DFT results

HSE06 run on Fr₃Cu₂AgSb₂ [C2/m] finished: bulk modulus = 16 GPa